{"formula": "Ag2MnTe2", "sg": "Cc", "xc": "r2SCANh", "max. atomic moment [μ_B]": 4.41, "μ_0M [T]": 0.00, "lowest energy among non-FM spin configurations, referenced to FM [meV per magnetic atom]": -64}